First-principles data

Task: estimate the DFT (r2SCAN) result for Ti3Nb2Fe7 (space group P-3m1).
Answer: calculated density 7.20 g cm⁻³, signed distance to the hull of all other phases (positive above) 95 meV/atom, energy of cohesion 5.04 eV atom⁻¹ and density of states at the Fermi level 0.83 per eV per atom

Task: estimate the DFT (r2SCAN) result for Li5Cd4Al2VS12 (space group Pm).
Answer: calculated density 3.08 g cm⁻³, signed distance to the hull of all other phases (positive above) 26 meV/atom and energy of cohesion 3.63 eV atom⁻¹

Q: What does DFT (r2SCAN) give for magnesium aluminum sulfide (MgAl₂S₄) (space group Pna2₁)?
A: The calculated density is 2.19 g cm⁻³, the signed distance to the hull of all other phases (positive above) is 9 meV/atom and the energy of cohesion is 4.35 eV atom⁻¹.

Q: What does r2SCAN+U+rVV10 give for nickel tin ruthenium oxide (Ni₂SnRuO₆) (space group C2)?
A: The average volume per atom is 11.3 Å³/atom.